| compound | space group | case | functional | remark | result |
|---|---|---|---|---|---|
| Ca3Mg4La | P4/mmm | - | rev-vdW-DF2 | - | electronic density of states near the Fermi level (within about 0.4 eV) 0.963 states/eV per atom |
| Zr₂Si (dizirconium silicide) | I4/mcm, tetragonal | Na dopant on a Si site (Na(Si)), 6.25% Na doping | r2SCAN | - | cell length a 6.636 Å; cell length c 5.340 Å; mean distance between the dopant and its 10 nearest neighbours 2.891 Å; lattice volume change on a per-atom basis 1.032 % |
| ordered W₁.₅Mo₀.₅Cr | P4/mmm, tetragonal | - | LDA | - | electronic density of states near the Fermi level (within about 0.2 eV) 0.588 states/eV per atom |
| Ba₅Mg (100) surface | C2/m, monoclinic | d_slab = 6.8 Å | r2SCAN | - | E_vac − E_F 2.41 eV |
| LaPdNiSb2 | P4/nmm | - | HSE06 | doubtful: it includes the strain energy of another functional's geometry | formation energy per atom -0.99 eV per atom |
| Ni3Ag6InSb | Cm | - | PBEsol | - | V/N 15.7 A^3/atom |
| CsCoS₂ | Immm, orthorhombic | - | BEEF-vdW | - | electronic density of states near the Fermi level (within about 0.4 eV) 0.942 states/eV per atom; spin polarization near the Fermi level -8.07 %; maximum local spin moment 1.767 μ_B |
| Sc₃Pd₂Zn (110) surface | P4/mmm, tetragonal | d_slab = 4.7 Å | r2SCAN | - | surface energy σ 1.33 J m-2 |
| Hf₅Mo₅Ge₆ | P321, trigonal | Al dopant on a Ge site (Al(Ge)) (next to 2 Ge, 5 Hf and 4 Mo), sublattice concentration 1/12 | HSE06 | doubtful: it includes the strain energy of another functional's geometry | substitution energy 0.44 eV |
| Mg₂Rh₃In (010) surface | Cmmm, orthorhombic | d_slab = 13.2 Å | HSE06 | - | electronic density of states near the Fermi level (within about 0.2 eV) 0.387 states/eV per atom |
| NaAlPo₂ (101) surface | I4/mcm, tetragonal | d_slab = 5.3 Å | HSE06 | - | ionization potential 5.04 eV |
| PbFe2SnO6 | Pmn21 | (110) surface, 8.9 Å film | PBEsol | not the ground state | net magnetization 0.79 μ_B/atom |
| Ba₂GaSe | Cmcm, orthorhombic | - | PBEsol | - | electronic density of states near the Fermi level (within about 0.2 eV) 0.775 states/eV per atom |
| Ru2ZnAl3 | P4/mmm | - | PBEsol+DMFT | - | long-time d-shell moment in the paramagnet (maximum over sites) 0.060 μ_B; largest instantaneous d-shell moment m_inst 1.358 μ_B; mass enhancement factor 1.069 |
| ordered In₀.₆₂₅Al₀.₃₇₅As | Pm, monoclinic | neutral In vacancy (V(In)) (site 1 of 5), 32-atom supercell | PBEsol | - | average displacement of first-nearest-neighbor atoms away from the defect site -0.358 Å; maximum host-atom displacement Δr_max 0.449 Å |
| In7FeP8 | P-4m2 | far pair | r2SCAN | doubtful: the cells may be in different spin or electronic states, so their differences needn't come from the stated change | pair interaction energy (negative = attractive) 0.048 eV |